| formula | symmetry | theory | remark | result |
|---|---|---|---|---|
| LaSe5 | Cmcm | v2-sregTM | - | density of states N(E) averaged over approximately EF ± 0.4 eV 0.443 states/eV per atom |
| tetragonal ordered MnGa0.5Al0.5 | P4/mmm | HSE06 | - | calculated energy gap 0.0 eV |
| BaSrCaPbSe4 | P1 | HSE06 | - | ρ_calc 5.319 g cm⁻³; mean distance to the closest neighbouring atom 3.079 angstrom; cell length a 8.852 angstrom; b 8.868 angstrom; c lattice constant 11.70 angstrom |
| rhombohedral Al6Sn5 intermetallic | R-3c | PBEsol | doubtful: the gap is so narrow that the bands may be inverted | electron effective mass 0.18 m_e |